Formula	Symmetry	Case	Method	Result
Zr2AuC	Cmcm	(100)-oriented surface, 8.1 Å thick film	HSE06	work function 3.40 eV
Sc6Sn2Si	P-62m	-	PET-OMAD-S (machine-learned potential)	isotropic shear modulus μ (Hill approximation) 36.72 GPa; Hill-averaged Young's modulus 94.37 GPa; second-order elastic constant C11 125.5 GPa; second-order elastic constant C12 47.76 GPa; second-order elastic constant C13 60.36 GPa; second-order elastic constant C33 80.81 GPa
Zn12SbAs7O24	P1	-	PBEsol	cell volume per atom 15.6 Å³ per atom
CaLa2Cu3	P4/mmm	-	LAK	D(E) averaged from about 0.4 eV below to about 0.4 eV above E_F 0.751 states/eV per atom